formula  symmetry  case  theory  remark  result
rhombohedral Al2B4N5As  R3  -  DD-PBE0  -  computed largest spacing between adjacent energy levels near the Fermi level 4.591 eV; computed HOMO-LUMO gap 4.591 eV
monoclinic Pd4Au3Sn2  C2/m  -  DFT-PBEsol  -  incompressibility 164 GPa
orthorhombic GeO  Pca2_1  P(O) center, 1 in 16  r2SCAN+rVV10  -  cell spin magnetic moment 1 Bohr magnetons; highest spin moment of any atom 0.229 Bohr magnetons
(10-11)-oriented hexagonal HfV6Sn6 surface  P6/mmm  8.3 Å film  DFT-HSE06  doubtful: it includes the strain energy of another functional's geometry  surface formation energy 1.58 J/m²
triclinic TlCr5Se8  P-1  Ni(Cr) center (site 1 of 3), 1 in 10  DFT-PBEsol  doubtful: the moment doesn't fit the electron count, so bands are partly filled on this k-mesh  cell spin magnetic moment 27.58 Bohr magnetons; highest spin moment of any atom 2.895 Bohr magnetons
Y2Ru2BSi2  C2/m  C substituting for B, 1 in 4  DFT-r2SCAN  -  DOS within ~0.4 eV of EF 0.390 states/eV per atom
MgHf2In3  Cmmm  Al substituting for Mg, 1 in 6  HISS  -  DOS within ~0.4 eV of EF 0.295 states/eV per atom
InGa3PAs3  P1  -  DFT (LDA)  doubtful: it includes the strain energy of another functional's geometry  formation energy -0.28 eV atom⁻¹
(110)-oriented cubic MoMn2Al surface  Fm-3m  6.2 Å film  DFT-PBEsol  -  surface formation energy 2.74 J/m²
tetragonal Sc3ZrPd12  P4/mmm  -  BEEF-vdW  -  DOS within ~0.4 eV of EF 0.543 states/eV per atom
(001)-oriented tetragonal Au8Sn surface  I4/mmm  4.1 Å film  DFT-PBEsol  -  surface formation energy 1.07 J/m²
trigonal Mg2Ti4CN  P-3m1  -  DFT-r2SCAN  -  DOS within ~0.2 eV of EF 0.610 states/eV per atom